Calculated properties

Crystal, Space group, Case, Method, Remark, Surface energy γ [J m⁻²]
Al2CaSrSi2N6 (0 1 0), "P1, No. 1", -, r2SCAN, -, 1.47
CdZn2S3, Cmc21, (310) surface, r2SCAN+rVV10, -, 0.60
Sb3AsSe6 (01-18), "R3, No. 146", -, r2SCAN, -, 0.17
HgAgBr3 (1 5 0), "Cmc21, No. 36", -, r2SCAN+D4, -, 0.20
Zn8HfSi7Sb16 (1 0 5), "I-4, No. 82", -, r2SCAN, -, 0.62
Zn23Gd6 (3 1 1), "Fm-3m, No. 225", -, r2SCAN, -, 1.31
In2ZnAg2S5 (4 0 1), "C2221, No. 20", -, r2SCAN+rVV10, -, 0.59
In2Ag2TeS3 (0 0 1), "C2, No. 5", -, r2SCAN, -, 0.35
RhNiY3 (1 0 1), "P21/m, No. 11", spin-restricted, r2SCAN, -, 1.06
Ag3MgLi (1 1 0), "P4/mmm, No. 123", -, r2SCAN, -, 0.84
BiSnCdAs (01-12), "R3m, No. 160", -, RPBE, -, 0.07
Zr2TiN, P63/mmc, (20-21) surface, r2SCAN, -, 1.92
RuNiS4 (0 0 1), "P21/c, No. 14", -, r2SCAN, -, 0.87
Zr6C3O2 (0 0 1), "C2/m, No. 12", -, r2SCAN, -, 1.63
MgGeO3, R3c, (11-26) surface, r2SCAN, -, 1.44
fluoranil (1 0 -2), "P21/c, No. 14", -, r2SCAN+rVV10, -, 0.14
Al2MoO6, P42/mnm, (110) surface, r2SCAN, -, 0.80
Al2AgLa (1 1 0), "Cmcm, No. 63", -, r2SCAN, -, 1.19
RuY3O7 (0 1 1), "C2221, No. 20", -, r2SCAN, -, 1.05
Mo2IrB2, Pnnm, (110) surface, r2SCAN, -, 3.02
Ba5In2Bi6, Pbam, (110) surface, r2SCAN+rVV10, -, 0.55
Lu12Y11MoO48 (1 0 -1), "Cm, No. 8", -, r2SCAN, may be polar, 1.06
palladosilicide (palladium silicide), -, (20-21) facet, PBEsol, -, 1.69
Hf2O (0001), "P-31m, No. 162", -, r2SCAN+rVV10, -, 1.98